First-principles data

compound & space group & functional & G [GPa] & elastic modulus [GPa] \\
\hline
Ti2ZnN & P63/mmc & LDA & 102 & 254 \\
IrGe$_2$ & Fm$\bar{3}$m & r2SCAN & 25 & 72 \\
Y$_2$CTe & R$\bar{3}$m & r2SCAN & 60 & 148 \\
Nb$_3$Ga$_2$ & P4/mbm & r2SCAN & 107 & 267 \\
Ta$_{24}$W$_7$Pt & Fm$\bar{3}$m & r2SCAN & 65 & 178 \\
Th$_2$(CN$_2$)N$_2$ & P$\bar{3}$m1 & r2SCAN & 25 & 71 \\
Mg$_2$HgS$_3$ & Fdd2 & LDA & 18 & 49 \\
Y$_{15}$RuAu$_{16}$ & Fm$\bar{3}$m & r2SCAN & 29 & 77 \\
TaNbSe & P4/nmm & r2SCAN & 41 & 102 \\
Al$_2$SeO$_6$ & Pnnm & r2SCAN+rVV10 & 120 & 295 \\
ordered PbCu$_2$Cd$_{0.5}$Zn$_{0.5}$S$_4$ & P$\bar{4}$2m & r2SCAN & 22 & 60 \\
Sc$_3$ReSi$_3$ & P2$_1$/c & r2SCAN & 79 & 197 \\